Task: estimate the optB88-vdW result for AlTlSSe (No. 160) (remark: without LO-TO splitting).
Answer: highest phonon wavenumber at q = 0 (without LO–TO splitting) 353 cm⁻¹

Task: estimate the DFT-LDA result for Al3Cd (No. 187) (remark: without LO-TO splitting).
Answer: highest phonon wavenumber at q = 0 (without LO–TO splitting) 305 cm⁻¹